First-principles data

tetragonal SrAgSi3 (strontium silver silicide) (space group No. 107) by r²SCAN -> formation energy -0.2 eV/atom
orthorhombic Ag-Ta-Pt compound AgTaPt2 (space group No. 25) by PBEsol -> formation energy -0.3 eV/atom
rhombohedral InGa3P2As2 (space group No. 160) by optB86b-vdW (remark: doubtful: it includes the strain energy of another functional's geometry) -> formation energy -0.3 eV/atom
NiCoSi2 (space group P21) by r²SCAN -> formation energy -0.5 eV/atom
monoclinic HgGa2PbBr4 (mercury gallium lead bromide) (space group No. 12) by r²SCAN -> formation energy -0.7 eV/atom
RbHg4P2Bi (space group R-3m) by PET-MAD-S 1.6 (machine-learned potential) -> formation energy 0.0 eV/atom
monoclinic Mg2C3 (magnesium carbide) (space group No. 12) by PBEsol -> formation energy 0.2 eV/atom; vs expt.: Mg2C3 (Pnnm): formation enthalpy = 79.5 kJ/mol (298 K)
YIrAl2 (space group Cmcm) by r²SCAN -> formation energy -0.9 eV/atom